Computed values

crystal	functional	remark	total dielectric constant (electronic + ionic)
a-Hf0.46La0.23Ti0.22Si0.09O1.89	r²SCAN	a learned potential made the glass	22.829
a-Hf0.83Al0.17O1.92	r²SCAN	a learned potential made the glass	17.377
amorphous Hf56Zr36Sr8 oxynitride with 45% N	r²SCAN	a learned potential made the glass	26.755
a-Ge0.33Te0.67	r²SCAN	a learned potential made the glass	27.484
amorphous Si51Al34La15 oxynitride with 39% N	r²SCAN	a learned potential made the glass	10.761
a-Zr0.63Si0.23Ba0.14O1.86	r²SCAN	a learned potential made the glass	15.513
a-Ge0.46Sb0.16Se0.38	r²SCAN	a learned potential made the glass	21.629
a-Al0.51Si0.49O1.75	r²SCAN	a learned potential made the glass	6.156
amorphous Zr69Al18Ti13 oxide	r²SCAN	a learned potential made the glass	21.745
a-Zr0.66Y0.23Nb0.11O1.94	r²SCAN	a learned potential made the glass	23.438
a-Ge0.31Sb0.3Se0.34S0.05	r²SCAN	a learned potential made the glass	23.569
amorphous aluminum silicon oxynitride (Si/(Al+Si) = 0.49, N/(N+O) = 0.22)	r²SCAN	a learned potential made the glass	7.274
amorphous silicon aluminum boron oxynitride (Al/(Si+Al+B) = 0.17, B/(Si+Al+B) = 0.17, N/(N+O) = 0.54)	r²SCAN	a learned potential made the glass	6.907
a-Si0.5Al0.33Ca0.17O1.66	r²SCAN	a learned potential made the glass	6.418
amorphous silicon strontium aluminum oxynitride (Sr/(Si+Sr+Al) = 0.38, Al/(Si+Sr+Al) = 0.07, N/(N+O) = 0.48)	r²SCAN	a learned potential made the glass	10.213
a-Sn0.74Si0.26O2	r²SCAN	a learned potential made the glass	11.859
amorphous Zr56La34Y10 oxide	r²SCAN	a learned potential made the glass	22.499
a-Si0.49Al0.21Ge0.15Zn0.15O1.75	r²SCAN	a learned potential made the glass	4.972
a-Ge0.38Te0.34Se0.28	r²SCAN	a learned potential made the glass	16.883
a-Al0.78Hf0.22O1.61	r²SCAN	a learned potential made the glass	11.118
a-Hf0.36La0.34Zr0.3O1.83	r²SCAN	a learned potential made the glass	23.152
amorphous Hf69Y17Si9Al5 oxide	r²SCAN	a learned potential made the glass	17.260
a-Zn0.56Ga0.24In0.1Sn0.1O1.27	r²SCAN	a learned potential made the glass	14.112
amorphous silicon lanthanum oxynitride (La/(Si+La) = 0.11, N/(N+O) = 0.06)	r²SCAN	a learned potential made the glass	6.187
a-Zn0.72Sn0.16Al0.12O1.22	r²SCAN	a learned potential made the glass	12.779
amorphous Ta2O5–SiO2–SrO (36.1 mol% Ta2O5, 34 mol% SiO2, 29.9 mol% SrO)	r²SCAN	a learned potential made the glass	12.680
a-Al0.4Si0.3Mg0.23P0.07O1.6	r²SCAN	a learned potential made the glass	6.745
amorphous hafnium zirconium oxynitride (Zr/(Hf+Zr) = 0.42, N/(N+O) = 0.35)	r²SCAN	a learned potential made the glass	25.389
a-Ge0.49Sb0.07Te0.22Se0.22	r²SCAN	a learned potential made the glass	23.840
a-Si0.71Ba0.29O1.71	r²SCAN	a learned potential made the glass	7.498
a-Hf0.74Si0.26O2	r²SCAN	a learned potential made the glass	14.013
a-Al0.5Hf0.5O1.75	r²SCAN	a learned potential made the glass	13.730